CaZn2Al2 [No. 123]; r²SCAN (remark: without LO-TO splitting); maximum zone-center phonon frequency (no LO-TO splitting): 311 1/cm
Sc3Pd2Cu [No. 123]; r²SCAN+rVV10; DOS within ~0.2 eV of EF: 0.615 states/eV per atom